Calculated properties

With DFT-r2SCAN, we obtain for Te on O's site in α-quartz SiO2 in P3221 (net spin 2 μB at charge +2 and 1 μB at charge +1, in a metastable form at charge +1) (remark: such values missed their lab check) an energy released on relaxing charge state +1 from the equilibrium geometry of charge state +2 to its own of 1.55 eV. Calculations on substitutional P on the Si site in β-Si3N4 (spin state with total moment 0 μB for defect charge +1 and 1 μB for defect charge 0) with HISS (remark: one charge is never the lowest (negative U); such values missed their lab check) yield an energy released on relaxing charge state +1 from the equilibrium geometry of charge state 0 to its own of 2.11 eV, a Huang–Rhys factor on the q = +1 potential energy surface, starting from the q = 0 structure of 31, an effective phonon energy ħΩ in charge state +1, along the +1/0 configuration coordinate of 65 meV, an effective phonon energy ħΩ in charge state 0, along the +1/0 configuration coordinate of 59 meV and a photoluminescence linewidth at 0 K for recombination of a valence-band hole with the defect in charge state 0 of 0.92 eV. Calculations on substitutional Pd on the Al site in corundum (Al2O3) (spin state with total moment 2 μB for defect charge -1 and 1 μB for defect charge -2) with DFT-HSE06 (remark: such values missed their lab check) yield an energy released on relaxing charge state -1 from the equilibrium geometry of charge state -2 to its own of 1.52 eV, a Huang–Rhys factor on the q = -1 potential energy surface, starting from the q = -2 structure of 33, an effective phonon energy ħΩ in charge state -1, along the -1/-2 configuration coordinate of 38 meV, an energy released on relaxing charge state -2 from the equilibrium geometry of charge state -1 to its own of 1.51 eV, a Huang–Rhys factor on the q = -2 potential energy surface, starting from the q = -1 structure of 36 and an effective phonon energy ħΩ in charge state -2, along the -1/-2 configuration coordinate of 34 meV. With DFT-HSE06, we obtain for substitutional C on the O site in β-Ga2O3 (3-fold Ga-coordinated O site, mean distance 1.87 Å, total magnetic moment 0 μB for q = +2 and 1 μB for q = +1, metastable configuration for q = +2) (remark: one charge is never the lowest (negative U); a lower electronic state was found; such values missed their lab check) an energy released on relaxing charge state +2 from the equilibrium geometry of charge state +1 to its own of 1.41 eV, a Huang–Rhys factor on the q = +2 potential energy surface, starting from the q = +1 structure of 41, an effective phonon energy ħΩ in charge state +2, along the +2/+1 configuration coordinate of 30 meV, an energy released on relaxing charge state +1 from the equilibrium geometry of charge state +2 to its own of 1.62 eV, a Huang–Rhys factor on the q = +1 potential energy surface, starting from the q = +2 structure of 44 and an effective phonon energy ħΩ in charge state +1, along the +2/+1 configuration coordinate of 33 meV. Calculations on a complex of a Sn substitutional and an interstitial H atom in Ge (μ_tot(q = +1) = 0 μB, μ_tot(q = 0) = 1 μB, q = 0 in a metastable atomic configuration) with HISS (remark: one charge is never the lowest (negative U); the pair isn't bound at some charges; from an extrapolated curve; such values missed their lab check) yield an energy released on relaxing charge state 0 from the equilibrium geometry of charge state +1 to its own of 0.05 eV and a Huang–Rhys factor on the q = 0 potential energy surface, starting from the q = +1 structure of 3.4. With DFT-r2SCAN, we obtain for substitutional P on the O site in MgO (spin state with total moment 0 μB for defect charge +3 and 1 μB for defect charge +2) (remark: it has rearranged away from the named sites; a lower electronic state was found; one charge is never the lowest (negative U); such values missed their lab check) an energy released on relaxing charge state +3 from the equilibrium geometry of charge state +2 to its own of 2.42 eV and an energy released on relaxing charge state +2 from the equilibrium geometry of charge state +3 to its own of 3.03 eV. With DFT-r2SCAN, we obtain for an interstitial Mo atom in monoclinic HfO2 (spin state with total moment 2 μB for defect charge +4 and 1 μB for defect charge +3) (remark: the spin is unsure; an unsure charge correction; such values missed their lab check) an energy released on relaxing charge state +4 from the equilibrium geometry of charge state +3 to its own of 0.78 eV, a Huang–Rhys factor on the q = +4 potential energy surface, starting from the q = +3 structure of 18, an effective phonon energy ħΩ in charge state +4, along the +4/+3 configuration coordinate of 35 meV, an energy released on relaxing charge state +3 from the equilibrium geometry of charge state +4 to its own of 0.79 eV, a Huang–Rhys factor on the q = +3 potential energy surface, starting from the q = +4 structure of 18 and an effective phonon energy ħΩ in charge state +3, along the +4/+3 configuration coordinate of 35 meV. Calculations on N on O's site in InGaZnO4 in P2/m (with its cations ordered, on the O site with 2 Ga + 2 Zn neighbours at a mean 2.03 Å, net spin 1 μB at charge 0 and 0 μB at charge -1) with HISS (remark: such values missed their lab check) yield an energy released on relaxing charge state 0 from the equilibrium geometry of charge state -1 to its own of 1.27 eV, a Huang–Rhys factor on the q = 0 potential energy surface, starting from the q = -1 structure of 43, an effective phonon energy ħΩ in charge state 0, along the 0/-1 configuration coordinate of 25 meV, an energy released on relaxing charge state -1 from the equilibrium geometry of charge state 0 to its own of 1.34 eV, a Huang–Rhys factor on the q = -1 potential energy surface, starting from the q = 0 structure of 41 and an effective phonon energy ħΩ in charge state -1, along the 0/-1 configuration coordinate of 29 meV. With DFT-r2SCAN, we obtain for an interstitial Mn atom in Si (spin state with total moment 4 μB for defect charge +1 and 3 μB for defect charge 0) (remark: such values missed their lab check) an energy released on relaxing charge state +1 from the equilibrium geometry of charge state 0 to its own of 0.07 eV, a Huang–Rhys factor on the q = +1 potential energy surface, starting from the q = 0 structure of 3.4, an effective phonon energy ħΩ in charge state +1, along the +1/0 configuration coordinate of 22 meV, an energy released on relaxing charge state 0 from the equilibrium geometry of charge state +1 to its own of 0.07 eV, a Huang–Rhys factor on the q = 0 potential energy surface, starting from the q = +1 structure of 3.2 and an effective phonon energy ħΩ in charge state 0, along the +1/0 configuration coordinate of 22 meV. Calculations on an interstitial B atom in zinc-blende SiGe in F-43m (ordered-alloy cell, spin magnetization 0 μB with defect charge +1 and 1 μB with defect charge 0, defect charge +1 taken in a metastable atomic arrangement) with DFT-r2SCAN (remark: one charge is never the lowest (negative U); such values missed their lab check) yield an energy released on relaxing charge state +1 from the equilibrium geometry of charge state 0 to its own of 0.22 eV, a Huang–Rhys factor on the q = +1 potential energy surface, starting from the q = 0 structure of 15, an effective phonon energy ħΩ in charge state +1, along the +1/0 configuration coordinate of 14 meV, an energy released on relaxing charge state 0 from the equilibrium geometry of charge state +1 to its own of 0.07 eV, a Huang–Rhys factor on the q = 0 potential energy surface, starting from the q = +1 structure of 6.4 and an effective phonon energy ħΩ in charge state 0, along the +1/0 configuration coordinate of 11 meV. With DFT-HSE06, we obtain for substitutional As on the N site in GaN (spin state with total moment 1 μB for defect charge +1 and 0 μB for defect charge 0) (remark: such values missed their lab check) an energy released on relaxing charge state +1 from the equilibrium geometry of charge state 0 to its own of 0.40 eV, a Huang–Rhys factor on the q = +1 potential energy surface, starting from the q = 0 structure of 9.0, an effective phonon energy ħΩ in charge state +1, along the +1/0 configuration coordinate of 34 meV, an energy released on relaxing charge state 0 from the equilibrium geometry of charge state +1 to its own of 0.48 eV, a Huang–Rhys factor on the q = 0 potential energy surface, starting from the q = +1 structure of 10 and an effective phonon energy ħΩ in charge state 0, along the +1/0 configuration coordinate of 39 meV. With DFT-HSE06, we obtain for a missing O atom in monoclinic HfZrO4 in Pc (on the O sublattice with 2 Hf and 2 Zr neighbours, average bond length 2.19 Å, total magnetization 0 μB for q = 0 and 1 μB for q = -1, in a metastable structure at q = 0) (remark: from an extrapolated curve; such values missed their lab check) an energy released on relaxing charge state -1 from the equilibrium geometry of charge state 0 to its own of 0.74 eV and a Huang–Rhys factor on the q = -1 potential energy surface, starting from the q = 0 structure of 19. Calculations on substitutional Ir on the Si site in 4H-SiC (hexagonal Si site, spin moment 2 μB in charge state -1 and 3 μB in charge state -2) with DFT-HSE06 (remark: such values missed their lab check) yield an energy released on relaxing charge state -1 from the equilibrium geometry of charge state -2 to its own of 0.28 eV, a Huang–Rhys factor on the q = -1 potential energy surface, starting from the q = -2 structure of 3.9, an effective phonon energy ħΩ in charge state -1, along the -1/-2 configuration coordinate of 62 meV, an energy released on relaxing charge state -2 from the equilibrium geometry of charge state -1 to its own of 0.29 eV, a Huang–Rhys factor on the q = -2 potential energy surface, starting from the q = -1 structure of 3.9 and an effective phonon energy ħΩ in charge state -2, along the -1/-2 configuration coordinate of 63 meV. With DFT-HSE06, we obtain for a missing O atom in hexagonal La2O3 in P-3m1 (O site type: 6 × La at mean 2.73 Å, spin polarization 1 μB at q = +1 and 0 μB at q = 0) (remark: such values missed their lab check) an energy released on relaxing charge state +1 from the equilibrium geometry of charge state 0 to its own of 0.65 eV, a Huang–Rhys factor on the q = +1 potential energy surface, starting from the q = 0 structure of 18, an effective phonon energy ħΩ in charge state +1, along the +1/0 configuration coordinate of 25 meV, an energy released on relaxing charge state 0 from the equilibrium geometry of charge state +1 to its own of 0.64 eV, a Huang–Rhys factor on the q = 0 potential energy surface, starting from the q = +1 structure of 18 and an effective phonon energy ħΩ in charge state 0, along the +1/0 configuration coordinate of 25 meV. With HISS, we obtain for substitutional C on the N site in AlN (μ_tot(q = +5) = 0 μB, μ_tot(q = +4) = 1 μB, q = +4 in a metastable atomic configuration) (remark: it has rearranged away from the named sites; an unsure charge correction; such values missed their lab check) an energy released on relaxing charge state +5 from the equilibrium geometry of charge state +4 to its own of 1.18 eV, a Huang–Rhys factor on the q = +5 potential energy surface, starting from the q = +4 structure of 29, an effective phonon energy ħΩ in charge state +5, along the +5/+4 configuration coordinate of 36 meV, an energy released on relaxing charge state +4 from the equilibrium geometry of charge state +5 to its own of 1.23 eV, a Huang–Rhys factor on the q = +4 potential energy surface, starting from the q = +5 structure of 25 and an effective phonon energy ħΩ in charge state +4, along the +5/+4 configuration coordinate of 45 meV. Calculations on Hg on Zr's site in monoclinic ZrO2 in P21/c (net spin 0 μB at charge 0 and 1 μB at charge -1, in a metastable form at charge 0) with DD-r2SCAN (remark: a lower electronic state was found; one charge is never the lowest (negative U); such values missed their lab check) yield an energy released on relaxing charge state 0 from the equilibrium geometry of charge state -1 to its own of 1.26 eV, a Huang–Rhys factor on the q = 0 potential energy surface, starting from the q = -1 structure of 36, an effective phonon energy ħΩ in charge state 0, along the 0/-1 configuration coordinate of 30 meV, an energy released on relaxing charge state -1 from the equilibrium geometry of charge state 0 to its own of 1.22 eV, a Huang–Rhys factor on the q = -1 potential energy surface, starting from the q = 0 structure of 51 and an effective phonon energy ħΩ in charge state -1, along the 0/-1 configuration coordinate of 20 meV. Calculations on a complex of substitutional Si on the Ga site and a missing As atom in GaAs (μ_tot(q = +2) = 0 μB, μ_tot(q = +1) = 1 μB, q = +2 in a metastable atomic configuration) with DFT-HSE06 (remark: one charge is never the lowest (negative U); the pair isn't bound at some charges; such values missed their lab check) yield an energy released on relaxing charge state +2 from the equilibrium geometry of charge state +1 to its own of 0.92 eV and an energy released on relaxing charge state +1 from the equilibrium geometry of charge state +2 to its own of 0.36 eV. Calculations on substitutional Si on the P site in InP (spin state with total moment 1 μB for defect charge 0 and 0 μB for defect charge -1) with HISS (remark: from an extrapolated curve; such values missed their lab check) yield an energy released on relaxing charge state 0 from the equilibrium geometry of charge state -1 to its own of 0.18 eV and a Huang–Rhys factor on the q = 0 potential energy surface, starting from the q = -1 structure of 11.